Compound	Functional	Remark	Energy change of the surface reaction, each species adsorbed on its own [eV]
the reaction MoF6* + Al* → MoF5* + AlF* on Mo(111)	optB88-vdW//rev-vdW-DF2	this method puts whole depositions too far uphill	-2.39
CH2C* + O* → CHC* + OH* on Ru(10-11)	r2SCAN+rVV10//rev-vdW-DF2	not checked against measurements	0.19